DFT results

Q: What does hybrid DFT (HSE06) give for orthorhombic Ti$_3$AsN (space group Cmcm)?
A: The DOS within ~0.4 eV of E$_F$ is 0.335 states/eV per atom.

Task: estimate the DFT (LDA) result for a neutral lead vacancy defect (site 4 of 4) in monoclinic Pb$_7$Se$_5$Te$_2$ (space group C2/m) (relative to the pure elements, supercell of 42 atoms) (remark: doubtful: it includes the strain energy of another functional's geometry).
Answer: defect formation energy 2.32 eV

Task: estimate the DFT (LDA) result for neutral interstitial cadmium in monoclinic Cd$_6$S$_5$Se (space group P2/m) (relative to the pure elements, supercell of 48 atoms) (remark: doubtful: it includes the strain energy of another functional's geometry).
Answer: defect formation energy 0.43 eV

Q: What does rVV10 give for triclinic AgC$_2$S$_2$O$_6$F$_6$ (space group P$\bar{1}$)?
A: The formation energy from the elements is -1.29 eV atom⁻¹.

Task: estimate the BEEF-vdW result for O substituting for N (site 1 of 5) in Hf3TiN4 (space group C2/m) (1 in 24) (remark: doubtful: it includes the strain energy of another functional's geometry).
Answer: substitution energy E$_{sub}$ -1.36 eV

Task: estimate the PET-MAD-S 1.6+D3(BJ) (machine-learned potential) result for orthorhombic GaLiSeS (space group I2$_1$2$_1$2$_1$).
Answer: G$_H$ 22.02 GPa, Young's modulus (Voigt–Reuss–Hill average) 56.64 GPa, highest Gamma-point phonon wavenumber of the calculated cell 391.2 cm⁻¹, ΔE$_{mix}$ vs. I$\bar{4}$2d LiGaS$_2$ and I$\bar{4}$2d LiGaSe$_2$ 4.678 meV atom⁻¹, VRH Poisson's ratio 0.286 and longitudinal wave speed c$_L$ in a polycrystal 4.467 km s⁻¹

Q: What does hybrid DFT (HSE06) give for rhombohedral W$_2$PbK$_2$O$_8$ (space group R$\bar{3}$m)?
A: The calculated E$_{gap}$ is 5.13 eV.

Q: What does DFT (LDA) give for a nanosheet of orthorhombic MoO$_2$Cl$_2$ (space group Pmc2$_1$) (1L)?
A: The calculated E$_{gap}$ is 2.15 eV.

Q: What does DFT (r2SCAN) give for a neutral oxygen vacancy defect in tetragonal Ag$_2$PO$_4$ (space group I4/mmm) (28-site supercell)?
A: The DOS within ~0.4 eV of E$_F$ is 0.326 states/eV per atom.

Task: estimate the DFT (r2SCAN) result for a gold dopant on a manganese site in tetragonal MnKF$_3$ (space group I4/mcm) (1-in-8 replacement).
Answer: cell spin magnetic moment 4 Bohr magnetons and maximum local spin moment 4.384 Bohr magnetons

Task: estimate the hybrid DFT (HSE06) result for rhombohedral Cd$_2$Mg$_2$S$_3$Se (space group R3m).
Answer: calculated largest eigenvalue gap in the neighborhood of the Fermi level 2.260 eV and calculated E$_{gap}$ (HOMO-LUMO) 2.260 eV

Task: estimate the DFT (r2SCAN) result for tetragonal Li$_2$O (space group P4$_2$/mnm).
Answer: formation energy from the elements -1.91 eV atom⁻¹
When Li2O (fluorite type, Fm-3m) is measured, the formation enthalpy is -142.4 kcal/mol (298 K).

Q: What does DFT (r2SCAN) give for Cu substituting for Mn in Mn4Al13Si4 (space group I-4m2) (1 in 8) (remark: doubtful)?
A: The substitution energy E$_{sub}$ is 1.37 eV.

Q: What does hybrid DFT (HSE06) give for a neutral Zr-on-Hf antisite in HfZr2S6 (space group P-3m1) (36-atom cell)?
A: The calculated largest eigenvalue gap in the neighborhood of the Fermi level is 0.593 eV and the calculated E$_{gap}$ (HOMO-LUMO) is 0.593 eV.

Q: What does TASK give for rhombohedral NiMgO$_3$ (space group R$\bar{3}$)?
A: The calculated lowest direct bandgap is 1.704 eV.

Q: What does r²SCAN+D3(BJ) give for a nanosheet of rhombohedral CdAt$_2$ (space group R$\bar{3}$m) (3-layer-thick film)?
A: The VBM depth below vacuum is 6.01 eV.

Q: What does PBEsol+DMFT give for an iron dopant on a nickel site (site 1 of 2) in monoclinic Ni$_3$Se$_4$O$_{10}$Cl$_2$ (space group C2/m) (dopant: Fe, 16.7%) (remark: not the ground state)?
A: The largest local d moment surviving at long times in the paramagnet is 3.854 Bohr magnetons and the max. instantaneous d moment is 3.873 Bohr magnetons.

Q: What does DFT (LDA) give for neutral antisite titanium on the germanium sublattice in orthorhombic TiGeO$_4$ (space group Cmmm) (relative to the pure elements, supercell of 24 atoms) (remark: doubtful: it includes the strain energy of another functional's geometry)?
A: The defect formation energy is -4.11 eV.

Task: estimate the r²SCAN+D3(BJ)-ATM result for orthorhombic NbSiC$_2$(100) (space group Pmn2$_1$) (6.3 Å thick film).
Answer: conduction band minimum below the vacuum level 4.16 eV

Q: What does DFT-PBEsol give for orthorhombic AlPt$_6$Mg$_5$(001) (space group Immm) (6.2 Å thick film)?
A: The DOS within ~0.2 eV of E$_F$ is 0.386 states/eV per atom.

Task: estimate the DFT (r2SCAN) result for a ruthenium dopant on an iron site (next to 8 Fe) in trigonal Fe$_2$Si (space group P$\bar{3}$m1) (1-in-24 replacement) (remark: doubtful).
Answer: DOS within ~0.4 eV of E$_F$ 0.435 states/eV per atom, spin polarization near the Fermi level 25.51 %, cell spin magnetic moment 24.12 Bohr magnetons and maximum local spin moment 2.818 Bohr magnetons

Q: What does DFT-PBEsol give for a (110) thin film of Al$_2$NiRh (~12 Å thick, outermost Al replaced by Co)?
A: The DOS within ~0.2 eV of E$_F$ is 1.109 states/eV per atom, the spin polarization near the Fermi level is -60.47 % and the maximum local spin moment is 1.893 Bohr magnetons.

Task: estimate the hybrid DFT (HSE06) result for a neutral Al vacancy (site 3 of 3) in Sr2MgAg3Al4 (space group P-4m2) (30-atom cell).
Answer: DOS within ~0.4 eV of E$_F$ 0.432 states/eV per atom

Q: What does DFT (r2SCAN) give for trigonal NaKPH(11$\bar{2}$0) (space group P3m1) (14.9 Å thick film)?
A: The calculated lowest direct bandgap is 1.444 eV.